Calculated properties

When GdTaS₄ (gadolinium tantalum sulfide) [C2/c] is calculated with hybrid DFT (HSE06), the magnetic moment per atom is 1.2 μ_B/atom.